{"compound": "Ag4Al", "space_group": "I4/m", "method": "EAM (force field)", "remark": "doubtful: it relaxed to a cell whose proportions differ from the given one's by over 8%", "volume per atom [A^3/atom]": 17.5}